DFT results

transition-state theory on HSE06-D3(BJ)//r²SCAN+rVV10 gives tricarbonyl(trimethylenemethane)ruthenium adsorbed on a full inhibitor layer of trimethoxy(phenyl)silane (bound by SiPh(OMe)3 + H* → SiC8H11O2* + CH4O; 2.1 per nm²), less one molecule per cell, on OH-terminated amorphous SiO2 (4.1 OH nm⁻²) (1.45 nm² supercell) (remark: not checked against measurements; one patch of a glass that a learned potential made; the reference layer relaxed to a lower form; the slab has a lower form; with estimated vibrations) an Arrhenius activation energy of molecular desorption at 250 °C of 0.72 eV, a log10(k_des/s⁻¹) for molecular desorption at 150 °C of 8.9, a log10(k_des/s⁻¹) for molecular desorption at 250 °C of 10.6 and a log10(k_des/s⁻¹) for molecular desorption at 350 °C of 11.7.